Simulation summary

Task: estimate the HSE06@PBE result for monoclinic Al4SiO8 (C2/m).
Answer: calculated widest band gap in the vicinity of the Fermi level 6.382 eV and calculated highest occupied to lowest unoccupied eigenvalue gap 6.382 eV
In the lab, Al4SiO8 (mullite, Pbam) shows a band gap of 7.7 eV (single crystal, 2:1-mullite).

Q: What does PBE0@PBE give for an yttrium substitutional on lanthanum in rhombohedral KLaO2 (R-3m) (on 1 of 7 sublattice sites)?
A: The calculated widest band gap in the vicinity of the Fermi level is 6.167 eV and the calculated highest occupied to lowest unoccupied eigenvalue gap is 6.167 eV.

Q: What does DFT-PBEsol give for a neutral S vacancy in AgInS2 (Fdd2) (under -1% of biaxial strain in the (110) plane, 32-atom cell)?
A: The calculated widest band gap in the vicinity of the Fermi level is 0.685 eV and the calculated highest occupied to lowest unoccupied eigenvalue gap is 0.685 eV.
As measured, undoped AgInS2 (phase not stated) has a band gap of 1.9 eV (300 K, thermal gap).

Task: estimate the DFT-PBE result for a neutral tin-on-magnesium antisite defect in cubic Mg4SnSiO8 (F-43m) (calculated in a cell of 28 atoms).
Answer: calculated widest band gap in the vicinity of the Fermi level 1.394 eV and calculated highest occupied to lowest unoccupied eigenvalue gap 0.560 eV

Task: estimate the GFN1-xTB (tight binding) result for a neutral missing sulfur atom (site 1 of 3) in monoclinic ordered WSe1.25S0.75 (Cm) (calculated in a cell of 24 atoms).
Answer: calculated widest band gap in the vicinity of the Fermi level 0.336 eV and calculated highest occupied to lowest unoccupied eigenvalue gap 0.336 eV

Q: What does DFT-HSE06 give for a neutral missing oxygen atom (site 4 of 5) in rhombohedral ordered Mg0.4Zn0.6O (R3m) (calculated in a cell of 30 atoms)?
A: The calculated widest band gap in the vicinity of the Fermi level is 2.035 eV and the calculated highest occupied to lowest unoccupied eigenvalue gap is 2.035 eV.
As measured, Mg0.4Zn0.6O (alloy, wurtzite, P63mc) has an optical gap of 4.35 eV (film, 298 K, direct-gap plot, excitonic edge, barrier layer, optical transmittance).

Q: What does revPBE give for Ag substituting for Zn in MgZnO2 (R-3m) (1 in 7)?
A: The calculated widest band gap in the vicinity of the Fermi level is 1.803 eV and the calculated highest occupied to lowest unoccupied eigenvalue gap is 0.000 eV.
Measurements on Mg0.5Zn0.5O (alloy) find a band gap of 4.5 eV (film).

Task: estimate the PBE0 result for trigonal ZrSn2S6 (P-3m1).
Answer: calculated widest band gap in the vicinity of the Fermi level 2.406 eV and calculated highest occupied to lowest unoccupied eigenvalue gap 2.406 eV

Task: estimate the PBE0@PBE result for alpha-cristobalite silicon(IV) oxide (P41212).
Answer: calculated widest band gap in the vicinity of the Fermi level 8.322 eV and calculated highest occupied to lowest unoccupied eigenvalue gap 8.322 eV
Measurements on SiO2 (phase not stated) find a band gap of 9.0 eV (indirect).

Task: estimate the DFT-r2SCAN result for Ge3SiO8 (Cmmm).
Answer: calculated widest band gap in the vicinity of the Fermi level 2.498 eV and calculated highest occupied to lowest unoccupied eigenvalue gap 2.498 eV

Q: What does WC give for a neutral aluminum self-interstitial in orthorhombic InAlPAs (Pmm2) (calculated in a cell of 32 atoms)?
A: The calculated widest band gap in the vicinity of the Fermi level is 0.415 eV and the calculated highest occupied to lowest unoccupied eigenvalue gap is 0.000 eV.

Task: estimate the HSE06@PBE result for a lead substitutional on lithium in ilmenite-type lithium metaniobate (R-3) (on 1 of 8 sublattice sites).
Answer: calculated widest band gap in the vicinity of the Fermi level 3.326 eV, calculated highest occupied to lowest unoccupied eigenvalue gap 0.914 eV, total magnetization of the cell 0.998 μ_B and largest single-site spin moment (m_max) 0.353 μ_B
In the lab, undoped LiNbO3 (R3c) shows an optical gap of 3.7 eV (298 K).